Simulation summary

Q: What does DFT-r2SCAN give for Hf substituting for Zr (14-fold site) in Zr3AlN (Cmcm) (16.7% Hf)?
A: The lattice constant a is 3.358 Å, the lattice constant b is 11.56 Å, the lattice constant c is 8.941 Å, the mean distance from the doped site to its 2 nearest neighbours is 2.270 Å and the change in volume per atom is -0.788 %.

Q: What does DFT-PBEsol give for the Ba₃Cu₂Si₄ (110) surface (C2/m) (7.7 Å film)?
A: The density of states within about 0.2 eV of the Fermi level is 0.663 states/eV per atom.

Q: What does HSE06@PBE give for dilithium metasilicate (Cmc2₁)?
A: The computed widest gap near the Fermi level is 7.178 eV and the computed gap between filled and empty levels is 7.178 eV.

Task: estimate the r²SCAN+D3(BJ)-ATM result for the (010) surface of SrSiO3 (Pna21) (11.3 Å film).
Answer: electron affinity 1.13 eV

Task: estimate the DFT-r2SCAN result for Sn substituting for Al (7-fold site) in Sr3Au2Al7 (C2/m) (1 in 21).
Answer: density of states within about 0.4 eV of the Fermi level 0.383 states/eV per atom

Task: estimate the r²SCAN+D3(BJ) result for the (100) surface of Zn5S4Te (I-4) (4.3 Å film).
Answer: surface energy 0.91 J/m²

Task: estimate the DFT-HSE06 result for the Mo₄Nb (100) surface (I4/m) (3.5 Å film) (remark: doubtful: it includes the strain energy of another functional's geometry).
Answer: surface energy 3.15 J/m²

Task: estimate the vdW-DF2 result for S_N (4-fold site) in H₃Li₃N₂ (Pm) (1 in 8) (remark: doubtful).
Answer: net spin moment of the cell 0.001 μB and largest spin moment on one atom 0.000 μB

Task: estimate the DFT-PBEsol result for a (110) thin film of CaMgY₂ (about 8 Å thick (on the ordered crystal's own axes), with Ba for the outermost Ca).
Answer: mean distance to the nearest neighbour 3.274 Å, height between the outermost atoms 6.657 Å and distance from a replaced site to the nearest atom of the rest of the film 3.839 Å

Q: What does BEEF-vdW give for a neutral S vacancy (site 2 of 5) in Hf3ZrS5Te3 (Pm) (24-atom cell) (remark: doubtful: the moment doesn't fit the electron count, so bands are partly filled on this k-mesh)?
A: The net spin moment of the cell is 1.678 μB and the largest spin moment on one atom is 0.286 μB.

Task: estimate the HSE12s result for the (101) surface of Nb4SiBi2 (I4/mcm) (11.1 Å film) (remark: doubtful: it includes the strain energy of another functional's geometry).
Answer: surface energy 1.72 J/m²

Q: What does MS-PBEl give for Au_Pd (site 2 of 3) in Pd₅Sc₄Y (P4/mmm) (1 in 20) (remark: doubtful: it includes the strain energy of another functional's geometry)?
A: The substitution energy is -0.06 eV.

Task: estimate the DFT-PBEsol result for Ga_Si (5-fold site) in La₂Rh₄Si₃Ti (C222) (1 in 9).
Answer: density of states within about 0.4 eV of the Fermi level 0.683 states/eV per atom

Q: What does DFT-PBEsol give for AgO₂Rb₂STl₃ (Pmm2) (remark: doubtful: the cell and its end members may not have kept one structure)?
A: The energy of mixing from Rb5AgO2S and Tl5AgO2S in the P4/mmm structure is 2.568 meV/atom.

Q: What does DFT-PBEsol give for Au_Ni (site 3 of 3) in Co₃Ni₅ (Cmmm) (1 in 20)?
A: The density of states within about 0.4 eV of the Fermi level is 1.244 states/eV per atom, the spin polarisation near the Fermi level is -71.06 %, the net spin moment of the cell is 32.6 μB and the largest spin moment on one atom is 1.733 μB.

Q: What does DFT-PBEsol give for a (100) thin film of RhSi₂Y₂ (about 13 Å thick (on the ordered crystal's own axes))?
A: The work function is 3.43 eV.

Task: estimate the TASK result for a sheet of NbO2I (Pnma) (1 layer).
Answer: ionization potential 5.99 eV

Task: estimate the DFT-PBEsol result for the aluminium (110) surface (I4/mmm) (10.0 Å film) (remark: doubtful: the k-mesh, or the interpolation on it, may be too coarse).
Answer: mean distance to the nearest neighbour 2.848 Å and shortest distance between two atoms 2.848 Å

Task: estimate the DFT-r2SCAN result for a neutral Pt vacancy in Ti2Pt3Pd3 (P63/mmc) (48-atom cell).
Answer: density of states within about 0.4 eV of the Fermi level 0.360 states/eV per atom

Task: estimate the DFT-HSE06 result for the cobalt monogermanide (100) surface (Pnma) (13.4 Å film) (remark: doubtful: it includes the strain energy of another functional's geometry).
Answer: surface energy 0.01 J/m²

Q: What does DFT-PBEsol give for TaMn5 (Cmmm)?
A: The formation energy is 0.03 eV per atom.

Q: What does DFT-r2SCAN give for neutral v_Zr in InOY₂Zr (P4/mmm) (30-atom cell)?
A: The mean outward shift of the defect site's first shell of neighbours is 0.104 Å and the largest shift of a host atom is 0.104 Å.

Q: What does DFT-PBEsol give for BGa₃P₄ (Amm2)?
A: The bulk modulus is 88 GPa.

Task: estimate the DFT-r2SCAN result for BaGe₃Pd (I4mm).
Answer: computed band gap 0.00 eV

Q: What does SOGGA give for Pb₃SSe₂ (Cmcm)?
A: The bulk modulus is 55 GPa.

Task: estimate the DFT-HSE06 result for the PPdSr (112̄0) surface (P6₃/mmc) (6.1 Å film) (remark: doubtful: it includes the strain energy of another functional's geometry).
Answer: surface energy 1.05 J/m²

Q: What does DFT-HSE06 give for the In₂MgRh (001) surface (Cmcm) (12.6 Å film)?
A: The computed band gap is 0.00 eV.

Q: What does HSEsol give for the BrCl₅Rb₂Ru (100) surface (I4mm) (7.0 Å film)?
A: The ionization potential is 7.02 eV.

Q: What does DFT-PBEsol give for neutral Ta_Ni in Co₂NiTa (P4/mmm) (32-atom cell)?
A: The density of states within about 0.4 eV of the Fermi level is 0.781 states/eV per atom, the net spin moment of the cell is 0.000 μB and the largest spin moment on one atom is 0.000 μB.

Task: estimate the DFT-r2SCAN result for neutral Hᵢ in Ge₃O₂Sc₄Y₂ (I4/mmm) (33-atom cell).
Answer: density of states within about 0.4 eV of the Fermi level 0.418 states/eV per atom

Q: What does DFT-HSE06 give for B_Pt in sudovikovite (platinum(IV) selenide) (1 in 9) (remark: doubtful: it includes the strain energy of another functional's geometry)?
A: The substitution energy is 2.90 eV.

Task: estimate the rVV10 result for a nanosheet of Sb₂SeTe₂ (P2₁/m) (1 layer).
Answer: electron affinity 4.69 eV